Task: estimate the r2SCAN result for the Ba5Al5Sn (10-10) surface in P-6m2, no. 187 (outermost layer 2 Ba, subsurface 2 Al and, on the other side, outermost layer Al, subsurface Ba2Sn).
Answer: γ_avg 0.67 J m⁻² and directionally averaged mean tensile surface stress f 0.4 N/m

Task: estimate the r2SCAN result for the LaSi3N5 (0 1 0) surface in P212121, no. 19 (outermost layer N, subsurface Si).
Answer: displacement of surface nitrogen atoms away from the middle of the slab -0.09 Å

Q: What does HSE06 give for the KZnSb (0001) surface in P63/mmc, no. 194 (outermost layer half a layer of K, subsurface ZnSb, from the bulk band edges) (remark: The ionisation energy lies outside the usual range, so it may be wrong)?
A: The E_vac − E_VBM is 1.63 eV.

Q: What does r2SCAN give for the (100) surface of MoCoP in Pnma (ending in Mo over Co)?
A: The directionally averaged tensile surface stress is 1.0 N/m.

Q: What does r2SCAN give for the (10-11) surface of NaLuS2 in R-3m (ending in half a plane of Na over S)?
A: The directionally averaged tensile surface stress is 0.2 N/m.

Task: estimate the r2SCAN with HSE06 band edges result for the point defect v_O in calcium metaphosphate (CaP2O6) in Cc, no. 9 (4a site (0.16, 0.22, 0.65), most favorable growth conditions for the defect) (remark: further charges may be stable).
Answer: defect formation energy E^f for a mid-gap Fermi level 1.32 eV

Q: What does r2SCAN give for Be on Ga's site next to P on N's site in wurtzite GaN in P63mc (remark: Be_Ga–P_N can rearrange into a lower defect)?
A: The binding energy of the complex (energy released on pairing) for Be_Ga^× + P_N^• ⇌ (Be_Ga–P_N)^• is 1.31 eV, the binding energy of the complex (energy released on pairing) for Be_Ga^× + P_N^× ⇌ (Be_Ga–P_N)^× is 1.16 eV and the binding energy of the complex (energy released on pairing) for Be_Ga′ + P_N^× ⇌ (Be_Ga–P_N)′ is 0.35 eV.

Task: estimate the r2SCAN with HSE06 band edges result for the point defect v_Hf in hafnium oxysulfide (HfOS) in P213, no. 198 (at the defect's most favorable μ limit) (remark: further charges may be stable).
Answer: defect formation energy E^f for a mid-gap Fermi level 3.98 eV

Q: What does HSE06 give for the K4ZnBi2 (1 1 0) surface in C2221, no. 20 (outermost layer half a layer of K, subsurface K, from the bulk band edges)?
A: The CBM depth below vacuum is 1.71 eV.

Task: estimate the r2SCAN result for the Ba3Sn5 (1 1 1) surface in Cmcm, no. 63 (outermost layer Ba, subsurface Ba and Sn).
Answer: work function Φ 2.39 eV

Q: What does r2SCAN give for the BiScO4 (0 1 0) surface in P2/c, no. 13 (outermost layer 2 O, subsurface Bi, from the bulk band edges)?
A: The E_vac − E_VBM is 7.49 eV.

Task: estimate the HSE06 result for the point defect Cu_Ti in lead zirconate titanate 50/50 (Pb2ZrTiO6) in R3m, no. 160.
Answer: ZPL position for hole capture by a center of charge -3 2.59 eV, Franck–Condon shift for hole capture at charge -3 1.54 eV, avg. phonon energy (h⁺ capture at q = -3) 34 meV, classical barrier height E_b for nonradiative h⁺ capture at q = -3 0.18 eV, PL band maximum ħω_max for radiative capture of a VBM hole in charge state -3 1.05 eV and emission linewidth at 300 K for hole capture by the -3 charge state 0.71 eV